Calculated properties

PBE+D3(BJ) run on NbWS2Se2 (space group Cm, #8) finished: density of electronic states g(E) within roughly 0.2 eV on either side of the Fermi level = 0.511 states/eV per atom
DFT-PBEsol run on TiSi, (100) film, about 11 Å thick, with Ta for the outermost Ti (remark: doubtful) finished: density of electronic states g(E) within roughly 0.2 eV on either side of the Fermi level = 0.630 states/eV per atom
DFT-PBE run on AgSn2 (space group Fm-3m, #225) (remark: doubtful) finished: density of electronic states g(E) within roughly 0.2 eV on either side of the Fermi level = 0.572 states/eV per atom, mean Fermi speed = 9.918 10⁵ m/s
DFT-r2SCAN run on Re3N (space group P-6m2), (11-20) surface, 5.6 Å film finished: density of electronic states g(E) within roughly 0.2 eV on either side of the Fermi level = 0.539 states/eV per atom
DFT-PBE run on Zr2N(001) slab (space group P4_2/mnm, #136), 8.2 Å film finished: density of electronic states g(E) within roughly 0.2 eV on either side of the Fermi level = 0.844 states/eV per atom
DFT-r2SCAN run on fluorite-type PtAl2 (space group Fm-3m), (110) surface, 10.4 Å film finished: density of electronic states g(E) within roughly 0.2 eV on either side of the Fermi level = 0.422 states/eV per atom
DFT-PBE run on L21 MnAu2Al(110) slab, 9.0 Å film finished: density of electronic states g(E) within roughly 0.2 eV on either side of the Fermi level = 0.465 states/eV per atom, degree of spin polarisation around EF = -27.46 %, maximum spin magnetic moment on a single atom = 3.958 μ_B
DFT-PBE run on L12 MnPt3 (space group Pm-3m), (111) surface, 6.7 Å film finished: density of electronic states g(E) within roughly 0.2 eV on either side of the Fermi level = 1.079 states/eV per atom, maximum spin magnetic moment on a single atom = 3.935 μ_B
DFT-PBEsol run on cupric oxide(101) slab (space group P4_2/mmc, #131), 7.5 Å film finished: density of electronic states g(E) within roughly 0.2 eV on either side of the Fermi level = 0.696 states/eV per atom
DFT-PBE run on face-centered cubic copper(001) slab, 14.5 Å film finished: density of electronic states g(E) within roughly 0.2 eV on either side of the Fermi level = 0.322 states/eV per atom
DFT-r2SCAN run on Pb3Sn, (0001)-oriented film, about 11 Å thick, with Ge for the outermost Pb finished: density of electronic states g(E) within roughly 0.2 eV on either side of the Fermi level = 0.483 states/eV per atom
DFT-PBEsol run on RuCoCu2(11-20) slab (space group P3m1, #156), 6.4 Å film finished: density of electronic states g(E) within roughly 0.2 eV on either side of the Fermi level = 0.960 states/eV per atom, degree of spin polarisation around EF = -15.65 %, maximum spin magnetic moment on a single atom = 1.738 μ_B